Simulation summary

Formula & Symmetry & Method & Static index of refraction (electronic only) & High-frequency dielectric constant ε$_{∞}$ & 589 nm refractive index & Long-wavelength Δn & Birefringence (λ = 589 nm) & Reciprocal dispersive power \\
\hline
KInGa2Br8 & P-3 & r²SCAN+rVV10 shifted to the HSE06 gap & 1.86 & 3.48 & 1.93 & 0.042 & 0.053 & 19 \\
tetragonal Na$_{2}$NiH$_{4}$ & I4/mmm, No. 139 & r²SCAN shifted to the HSE06 gap & 1.81 & 3.27 & 1.91 & 0.049 & 0.153 & 7.4 \\
tetragonal FrLiI$_{2}$ & P4/nmm, No. 129 & r²SCAN+rVV10 shifted to the HSE06 gap & 1.84 & 3.38 & 1.88 & 0.016 & 0.019 & 27 \\
triclinic C$_{2}$H$_{18}$N$_{8}$O$_{8}$P$_{2}$ & P$\bar{1}$, No. 2 & r²SCAN+rVV10 shifted to the HSE06 gap & 1.58 & 2.49 & 1.59 & 0.126 & 0.133 & 64 \\